First-principles data

- NiAl(110) on Ta2C(01−11) (anti-CdI2 structure): r2SCAN+rVV10 W_sep 3.31 J m-2, work of adhesion (limited to the metal's work of cohesion) 3.31 J m-2, wetting angle 49 °, interface spacing 2.07 Å
- YPtSb(100) with a CaO(100) overlayer: r2SCAN+rVV10 W_sep 0.69 J m-2, closest atomic contact across the interface 2.21 Å, dipole potential step across the interface -1.39 eV
- PtTe(0001) with a TiRu(110) overlayer: r2SCAN+rVV10 W_sep 2.15 J m-2, closest atomic contact across the interface 2.58 Å, contact potential difference V_CPD -0.23 eV
- CrN(100) with a LaRh(001) overlayer: r2SCAN+rVV10 (remark: this method failed a lab check: work of separation) W_sep 2.07 J m-2
- R-3m Sb(01-15) on C2/m Zn2V2O7(110): r2SCAN+rVV10 (remark: this method failed a lab check: work of separation) W_sep 0.33 J m-2
- P63/mmc AgAlO2(10-10) on R3m MoS2(0001): r2SCAN+rVV10 W_sep 0.43 J m-2, closest atomic contact across the interface 2.95 Å, dipole potential step across the interface -0.02 eV
- MgB2(0001) with an AlB2-type YSi2(10-11) overlayer: r2SCAN+rVV10 W_sep 3.14 J m-2, closest atomic contact across the interface 1.98 Å, contact potential difference V_CPD -1.94 eV
- CoCr2O4(100) with a LaGa2(10-12) overlayer: r2SCAN+rVV10 (remark: this method failed a lab check: work of separation) W_sep 2.68 J m-2